We ran EV93 on V in Im-3m (uniaxial strain ∥ [111]: +2.25%) and found that its density of states within about 0.2 eV of the Fermi level is 1.774 states/eV per atom and its mean Fermi velocity is 3.882 10⁵ m/s.
When ZrPtSe3Te in Pm (uniaxial strain ∥ [001]: -1.5%) is calculated with rev-vdW-DF2, the density of states within about 0.2 eV of the Fermi level is 0.210 states/eV per atom, the energy relative to the unstrained cell is 1.309 meV/atom and the uniaxial stress, positive in tension is -1.159 GPa.
We ran HSE06 on CaCoAs2 in P4/nmm (at 6 GPa) and found that its density of states within about 0.2 eV of the Fermi level is 0.306 states/eV per atom.
We ran PBEsol on NbCu in Pm-3m (cell parameters taken from CuHf) and found that its density of states within about 0.2 eV of the Fermi level is 0.727 states/eV per atom and its mean Fermi velocity is 3.660 10⁵ m/s.
We ran AM05 on TaTi2C in P6_3/mmc and found that its density of states within about 0.2 eV of the Fermi level is 0.950 states/eV per atom.
When Sc2FeC2 in C2/m is calculated with PBEsol, the density of states within about 0.2 eV of the Fermi level is 0.583 states/eV per atom, the spin polarisation near the Fermi level is 15.09 % and the largest spin moment on one atom is 0.543 μB.
When Ni3Si in Fm-3m is calculated with PBEsol, the density of states within about 0.2 eV of the Fermi level is 0.657 states/eV per atom and the mean Fermi velocity is 4.575 10⁵ m/s.
We ran HISS on β-ZrSi in Cmcm and found that its density of states within about 0.2 eV of the Fermi level is 0.212 states/eV per atom and its mean Fermi velocity is 5.789 10⁵ m/s.
When Ir4HgAl3 in P4/mmm is calculated with r2SCAN, the density of states within about 0.2 eV of the Fermi level is 0.212 states/eV per atom.
When In3N2As in I-4m2 is calculated with LDA, the density of states within about 0.2 eV of the Fermi level is 0.162 states/eV per atom, the shear modulus (Hill average) is 29.26 GPa, the Young's modulus (Hill average) is 79.98 GPa, the elastic constant C11 is 143.8 GPa, the elastic constant C12 is 77.67 GPa and the elastic constant C13 is 88.10 GPa.
We ran HSE06 on MoCr3Al2C2 in P3m1 (+1% biaxial strain in the (10-10) plane, other dimensions held) and found that its density of states within about 0.2 eV of the Fermi level is 0.337 states/eV per atom, its energy relative to the unstrained cell is 3.644 meV/atom and its mean in-plane stress, positive in tension is 5.139 GPa.
When SnPt6Ta in P4/mmm (-3% (001) biaxial strain) is calculated with r2SCAN, the density of states within about 0.2 eV of the Fermi level is 0.552 states/eV per atom, the energy relative to the unstrained cell is 33.33 meV/atom and the mean in-plane stress, positive in tension is -11.75 GPa.
When SrCaAu2Ga2 in P-3m1 (-2% uniaxial strain along [0001]) is calculated with OFR2 (remark: doubtful: the k-mesh, or the interpolation on it, may be too coarse), the density of states within about 0.2 eV of the Fermi level is 0.541 states/eV per atom.
We ran optB88-vdW on Pd5Pt2Fe2Mn in P4mm (cell parameters taken from MnFe2Pt2Ni5) and found that its density of states within about 0.2 eV of the Fermi level is 0.982 states/eV per atom, its spin polarisation near the Fermi level is 5.38 % and its largest spin moment on one atom is 2.595 μB.
We ran LDA on SnSeTe in C2/m (+0.5% (100) biaxial strain) (remark: doubtful: the average over energy may be far from the value at the Fermi level itself, and can even change the other way) and found that its density of states within about 0.2 eV of the Fermi level is 0.419 states/eV per atom.
We ran r2SCAN on MgMnPd6 in I4mm and found that its density of states within about 0.2 eV of the Fermi level is 0.785 states/eV per atom, its spin polarisation near the Fermi level is -21.52 % and its largest spin moment on one atom is 4.179 μB.